We ran rev-vdW-DF2//r2SCAN+rVV10 on the etch step (*Ge)GeHCl2 + HF(g) → *GeH + GeHCl2F(g) (HF breaking the last Ge-Ge back bond) on Ge(111) surface with each topmost Ge atom bonded to one H atom (computational cell spanning 1.25 nm² in the surface plane) (remark: r2SCAN+rVV10 missed its lab check on barriers) and found that its E<sub>a</sub> (from the adsorbed state) is 1.95 eV, its TS energy relative to isolated reactants is 1.69 eV and its activation energy of the reverse reaction starting from the adsorbed products is 1.60 eV.

When a Zn atom (neighbours O at 1.87, 1.96 and 2.06 Å; H at 1.65 Å; nearest metal Ga at 2.76 Å; 1.65 Å from the defect) at an O vacancy holding one H (charge +1; as H on metal; the missing O was bonded to 2 In and 2 Zn; nearest metals Zn at 1.7 Å, In at 2.3 Å, Zn at 2.4 Å, In at 2.8 Å and Zn at 4.3 Å) in amorphous InGaZnO4 of low density (5.24 g/cm³) is calculated with HSE06 on r2SCAN geometries (remark: such values missed their lab check; a learned potential made the glass; includes a lasting rearrangement of the glass), the QCC C_Q for Zn-67 is 19.1 MHz and the asymmetry η<sub>Q</sub> of the quadrupole coupling tensor is 0.87.

When the reaction TaCp(CO)* → Ta(CO)* + (Cp)* on Al-terminated Al3Ta(110) is calculated with optB88-vdW//rev-vdW-DF2 (remark: the same calculation in rev-vdW-DF2 missed its lab check; only an estimate, as no saddle converged), the reaction barrier measured from the adsorbed reactant is 2.53 eV.

We ran r2SCAN-D4//ωB97X-D3(BJ) on the gas-phase dissociation MoCl(NMe2) → Mo(NMe2) + Cl (remark: not checked against measurements) and found that its bond cleavage energy at 0 K is 4.61 eV.

When YCoAl<sub>2</sub> intermetallic (Cmcm) (DFT-r2SCAN optimised structure, a<sub>0</sub> < c<sub>0</sub> < b<sub>0</sub>) is calculated with HSE06 + Boltzmann transport with a constant mean free path (remark: not checked against measurements), the transverse orbital magnetoresistance ratio averaged over three axes for field times mean free path of 100 T nm is 1.7 %, the transverse orbital magnetoresistance ratio averaged over three axes for field times mean free path of 1000 T nm is 35 %, the orbital magnetoresistance with field parallel to current (average of three axes, B times mean free path = 100 T nm) is 0.43 % and the orbital magnetoresistance with field parallel to current (average of three axes, B times mean free path = 1000 T nm) is 13 %.

When the surface reaction SiCH3* + H* → CH4* + Si* on the Mo(110) surface is calculated with rev-vdW-DF2 (remark: this method missed its lab check; only an estimate, as no saddle converged), the E<sub>act</sub> vs. separately adsorbed reactants is 1.51 eV.

When TlCu<sub>2</sub>Se<sub>2</sub> (thallium copper selenide) (I4/mmm) (r2SCAN-relaxed structure) is calculated with LAK + Boltzmann transport with a constant mean free path (remark: not checked against measurements), the transverse orbital magnetoresistance ratio averaged over three axes for field times mean free path of 100 T nm is 1.0 %, the transverse orbital magnetoresistance ratio averaged over three axes for field times mean free path of 1000 T nm is 39 %, the orbital magnetoresistance with field parallel to current (average of three axes, B times mean free path = 100 T nm) is 0.64 % and the orbital magnetoresistance with field parallel to current (average of three axes, B times mean free path = 1000 T nm) is 23 %.

We ran HSE06 on HSE06+D3(BJ) geometries on an O atom (bonded to 2 Al at 1.71 to 1.72 Å with an angle of 116°; 1.4 Å into the amorphous Al2O3 from the interface) in a stack of a-Al<sub>2</sub>O<sub>3</sub>/1L-MoS<sub>2</sub> heterostructure (remark: one small model of the interface) and found that its ground-state IAO charge of O is -0.97 e.

When HfOCl⁻(g) → HfO⁻(g) + Cl(g) is calculated with ωB97M-V//ωB97X-D3(BJ) (remark: not checked against measurements), the 0 K dissociation energy is 5.65 eV.

We ran PBEsol (partly with r2SCAN force constants) + T-matrix and Boltzmann transport on the W<sub>B</sub> defect in c-boron monophosphide (q = -1, without phonon-carrier scattering) (remark: the same calculation in r2SCAN missed its lab check on dopants that give free carriers; from a small supercell, whose images affect the defect strongly) and found that its k<sub>L</sub> (300 K, defect conc. 1e17 cm⁻³) is 487 W/m·K, its κ<sub>L</sub> at 300 K with 1 × 10¹⁸ defects/cm³ is 444 W/m·K, its lattice thermal conductivity κ<sub>l</sub> (300 K, 1e19 defects/cm³) is 298 W/m·K and its lattice thermal conductivity κ<sub>L</sub> (300 K, 1e20 defects/cm³) is 110 W/m·K.

We ran RPBE on damiaoite (PtIn<sub>2</sub>) (remark: not checked against measurements) and found that its A<sub>FS</sub> (sum of spin-up and spin-down) is 30.7 Å⁻², its mean Fermi velocity v<sub>F</sub> is 11.2 ×10⁵ m/s and its g(E<sub>F</sub>), electronic density of states per atom at the Fermi level is 0.412 states/(eV atom).

We ran scalar-relativistic r2SCAN on an isolated neutral Xe–Cs atom pair (state: lowest found, energy reference: free atoms) (remark: not checked against measurements) and found that its pair potential V(r) at r = 2.4 Å is 5.351 eV, its pair potential V(r) at r = 2.6 Å is 2.969 eV, its pair potential V(r) at r = 2.8 Å is 1.626 eV, its pair potential V(r) at r = 3 Å is 0.878 eV, its pair potential V(r) at r = 3.25 Å is 0.399 eV and its pair potential V(r) at r = 3.5 Å is 0.180 eV.